DFT results

According to r2SCAN+rVV10, the reaction AlMe3 → AlMe2* + Me* (AlMe3 = trimethylaluminium) at a full inhibitor layer of aniline (bound by aniline + OH* → C6H6N* + H2O; 4.5 per nm²), less one molecule per cell, on a-Al$_{2}$O$_{3}$ (7.2 OH/nm²) (1.11 nm² cell) (remark: one patch of a glass that a learned potential made; the slab has a lower form) has a shorter reacting Al-O distance at the transition state of 1.85 Å, a longer reacting Al-O distance at the transition state of 2.43 Å, a shorter reacting C-Al distance at the transition state of 1.99 Å and a longer reacting C-Al distance at the transition state of 2.60 Å.